crystal & symmetry & system & method & remark & result \\
\hline
gas-phase reaction HN(CH3)2 + Si(OCH3)(OSiH3)3 → Si(OH)(OSiH3)3 + N(CH3)3 & - & second reactant: a molecular model of a methoxy group; surface modeled: silica & ωB97X-D3(BJ) & - & H-O distance (new bond in the first product) 0.96 Å; H-O Mayer bond order (new bond in the first product) 0.93; C-N distance (new bond in the second product) 1.45 Å; C-N Mayer bond order (new bond in the second product) 1.01; Hirshfeld charge on the C at the reaction site in the second product -0.07 e \\
a-InGaZnO₄ & - & O atom (bonded to 3 In and 2 Ga; 3.25 Å from the defect) at an O vacancy holding one H (charge +1; as H on metal; the missing O was bonded to 2 In, 1 Ga and 1 Zn; nearest metals Ga at 2.0 Å, In at 2.3 Å, Zn at 2.3 Å, In at 2.4 Å and Zn at 3.3 Å) & HSE06 on r²SCAN geometries & such values missed their lab check; a learned potential made the glass; the sign means little, as η is near 1 & quadrupole coupling C_Q of ¹⁷O -2.80 MHz \\
F–Lu pair (neutral atoms, isolated) & - & energies in the center-of-mass system, classical scattering by the repulsive branch of the lowest state identified & scalar-relativistic Hartree-Fock & not checked against measurements & momentum-transfer cross section (at 100 eV) 2.92 Å²; momentum-transfer cross section (at 300 eV) 1.79 Å²; momentum-transfer cross section (at 1000 eV) 0.949 Å²; momentum-transfer cross section (at 3000 eV) 0.468 Å² \\
cubic diamond (carbon) & - & substitutional lithium, minimum-energy configuration at every charge state & r²SCAN & the spin is unsure & lowest principal value of the elastic dipole (positive if it expands the crystal) (charge +1, Fermi level at the valence band top) 4.1 eV; middle principal value of the elastic dipole (positive if it expands the crystal) (charge +1, Fermi level at the valence band top) 21.8 eV; highest principal value of the elastic dipole (positive if it expands the crystal) (charge +1, Fermi level at the valence band top) 21.8 eV \\
gas-phase DEA reaction SO₂F + e⁻ → SOF⁻ + O & - & - & B2GP-PLYP-D3(BJ)//ωB97X-D3(BJ) & not checked against measurements & thermochemical threshold energy at 0 K 2.27 eV \\
Kr–Sr pair (neutral atoms, isolated) & - & energetically lowest electronic state obtained & scalar-relativistic r²SCAN & - & highest occupied orbital energy (2.2 Å apart) -3.06 eV; highest occupied orbital energy (2.4 Å apart) -3.08 eV; highest occupied orbital energy (2.6 Å apart) -3.11 eV; highest occupied orbital energy (2.8 Å apart) -3.15 eV; highest occupied orbital energy (3 Å apart) -3.20 eV; highest occupied orbital energy (3.25 Å apart) -3.28 eV \\
hydrogen-passivated (2×1) reconstruction of the silicon (001) surface, outside the reaction site & - & reaction BH3(g) → BH2* + H* (dissociative adsorption) at the two atoms of one dimer (bare Si and bare Si), surface cell area 2.36 nm² & RPBE//r²SCAN+rVV10 & r2SCAN+rVV10 missed its lab check on barriers; a higher saddle may lie on the way; the saddle covers only a later part of the step & activation barrier (from the start of the path) 0.04 eV; transition-state energy (relative to the separated reactants) -1.71 eV; reverse barrier 0.07 eV \\
a-SiO₂ with 4.1 OH/nm² & - & reaction O-SiH(NMe2)2* → O-SiH(NMeCH2)* + HNMe2 (hydrogen transfer between ligands; following O-H* + SiH(NMe2)3 → O-SiH(NMe2)2* + HNMe2; the grafted Si is bonded to one O of the surface), surface cell area 1.45 nm² & transition-state theory on ωB97M-V//r²SCAN+rVV10 with a CCSD(T) cluster correction & not checked against measurements; one patch of a glass that a learned potential made; the products lie above the transition state & log10 of the rate constant of crossing the barrier in s⁻¹ (100 °C) -21.7; log10 of the rate constant of crossing the barrier in s⁻¹ (200 °C) -14.3; log10 of the rate constant of crossing the barrier in s⁻¹ (300 °C) -9.5; log10 of the rate constant of crossing the barrier in s⁻¹ (400 °C) -6.1 \\
clean Si(001)-2×1 & - & reaction Ga (second layer) + Si (top layer) → Ga (top layer) + Si (second layer) (direct exchange between the top two layers; the two bonded atoms swap places directly, with no adatom or vacancy to help), 2.36 nm² cell & transition-state theory on HSE06-D3(BJ)//r²SCAN+rVV10 & not checked against measurements; a bare dimer is flat rather than buckled in some state; its electronic state is in doubt & log10 of the rate constant of crossing the barrier in s⁻¹ (400 °C) 2.9; log10 of the rate constant of crossing the barrier in s⁻¹ (600 °C) 5.3; log10 of the rate constant of crossing the barrier in s⁻¹ (800 °C) 6.8; log10 of the rate constant of crossing the barrier in s⁻¹ (1000 °C) 7.9 \\
gas-phase reaction ZrCl3(NHEt) → ZrCl3(NH2) + C2H4 & - & - & r²SCAN-D4//PBE0-D3(BJ) & not checked against measurements & reaction enthalpy at 298 K 81.1 kJ/mol \\
Cu & Fm-3m & Cl-H pair (Cl on Cu's site and interstitial H), 108-site supercell, 4.03 Å apart, sharing 1 host neighbour, H beside 6 Cu & RPBE on rescaled r²SCAN geometries & not checked against measurements & binding energy (positive if they attract) -0.027 eV \\
B4 zinc(II) oxide & - & lithium incorporated on the zinc sublattice, in the q = -1 charge state & r²SCAN & such values missed their lab check & initial-state O 1s binding-energy shift from the perfect crystal (mean over 4 atoms 2.0 Å from the defect's centre) -1.08 eV \\
single O atom inserted into amorphous Ru₇₂B₂₈ & - & one cell, deepest site, neighbors: Ru (1.98 Å), Ru (1.98 Å), Ru (2.01 Å), Ru (2.02 Å), ZPE excluded & RPBE on rescaled r²SCAN geometries & not checked against measurements; a learned potential made the glass & solution energy at the most stable site (per atom, from triplet O2 gas) -0.13 eV \\
alpha-aluminium oxide & - & molybdenum incorporated on the aluminum sublattice, minimum-energy configuration at every charge state & HSE06 & the supercell may bias an open shell's anisotropy; not checked against measurements & lowest principal value of the elastic dipole (positive if it expands the crystal) (charge 0) 13.4 eV; middle principal value of the elastic dipole (positive if it expands the crystal) (charge 0) 15.3 eV; highest principal value of the elastic dipole (positive if it expands the crystal) (charge 0) 15.3 eV \\
C–Lu pair (neutral atoms, isolated) & - & lowest unrestricted SCF solution located & scalar-relativistic LDA & unlike r2SCAN's & net number of unpaired spins (0.25 Å apart) 3 \\
amorphous HfO₂/amorphous In₂O₃ heterostructure & - & model's 30 In atoms bonded to six O in the amorphous In2O3 in a stack & PBEsol on HSE06 geometries & atoms' shifts narrowly missed their lab check; one small model of the interface & mean initial-state In 3d binding-energy shift (relative to the mean line inside the amorphous In2O3) -0.09 eV; lowest initial-state In 3d binding-energy shift (relative to the mean line inside the amorphous In2O3) -0.49 eV; highest initial-state In 3d binding-energy shift (relative to the mean line inside the amorphous In2O3) 0.22 eV \\